{"formula": "Mg2Zn3STe4", "sg": "R3m", "xc": "DFT-PBEsol", "conduction-band effective mass [m₀]": 0.16}
{"formula": "InGa6P5As2", "sg": "R3m, No. 160", "xc": "DFT (LDA)", "remark": "doubtful: the gap is so narrow that the bands may be inverted", "conduction-band effective mass [m₀]": 0.06}
{"formula": "CaSrSeTe", "sg": "R3m", "xc": "DFT-r2SCAN", "conduction-band effective mass [m₀]": 0.38}
{"formula": "sodium metaborate", "sg": "I-42d, No. 122", "xc": "DFT-PBEsol", "conduction-band effective mass [m₀]": 0.55}
{"formula": "PbFCl-type LaSeF", "sg": "P4/nmm", "xc": "DFT-r2SCAN", "conduction-band effective mass [m₀]": 0.47}
{"formula": "Mg2SeTe", "sg": "R-3m, No. 166", "xc": "DFT-PBEsol", "conduction-band effective mass [m₀]": 0.24}
{"formula": "AlB2P2As", "sg": "I-4m2", "xc": "TASK", "remark": "doubtful", "conduction-band effective mass [m₀]": 0.31}
{"formula": "Na2TeI6", "sg": "P-31m, No. 162", "xc": "r2SCAN+D3(BJ)", "remark": "doubtful: two programs disagree under rVV10", "conduction-band effective mass [m₀]": 0.75}
{"formula": "Rb2NaAuO", "sg": "P4/mmm", "xc": "SOGGA11", "conduction-band effective mass [m₀]": 0.46}
{"formula": "Sc2Se2Te", "sg": "R-3m, No. 166", "xc": "DFT (LDA)", "conduction-band effective mass [m₀]": 0.57}
{"formula": "CuSiAsS", "sg": "R3m, No. 160", "xc": "DFT-HSE06", "conduction-band effective mass [m₀]": 0.26}
{"formula": "InAl4As4P", "sg": "R3m, No. 160", "xc": "DFT-r2SCAN", "conduction-band effective mass [m₀]": 0.34}
{"formula": "Ba2AlGa3Se8", "sg": "Pm, No. 6", "xc": "DFT-r2SCAN", "conduction-band effective mass [m₀]": 0.43}
{"formula": "KCd2AlS4", "sg": "I-42m, No. 121", "xc": "AM05", "conduction-band effective mass [m₀]": 0.19}
{"formula": "MgCd3TeS2Se", "sg": "Pm", "xc": "DFT-r2SCAN", "conduction-band effective mass [m₀]": 0.15}
{"formula": "NaLiH4O2BrI", "sg": "Pm, No. 6", "xc": "r2SCAN+D3(BJ)-ATM", "conduction-band effective mass [m₀]": 0.37}
{"formula": "Mg2HgZnSe4", "sg": "P3m1, No. 156", "xc": "DFT-r2SCAN", "conduction-band effective mass [m₀]": 0.13}
{"formula": "Pb2SnSTeSe", "sg": "Imm2, No. 44", "xc": "LAK", "conduction-band effective mass [m₀]": 0.22}
{"formula": "magnesium gallium selenide", "sg": "P-42m, No. 111", "xc": "DFT-PBEsol", "conduction-band effective mass [m₀]": 0.15}
{"formula": "Sn2Ge2Se2STe", "sg": "Pm, No. 6", "xc": "DFT (LDA)", "conduction-band effective mass [m₀]": 0.43}
{"formula": "CdGaAsS", "sg": "R3m", "xc": "DFT-PBEsol", "conduction-band effective mass [m₀]": 0.04}
{"formula": "SrCaSn2S4", "sg": "P2/m", "xc": "vdW-DF2", "conduction-band effective mass [m₀]": 0.28}
{"formula": "Lu2BiPO6", "sg": "R3m, No. 160", "xc": "rev-vdW-DF2", "conduction-band effective mass [m₀]": 0.97}
{"formula": "Sn3S4Se2", "sg": "C2/m, No. 12", "xc": "DFT (LDA)", "remark": "doubtful", "conduction-band effective mass [m₀]": 0.30}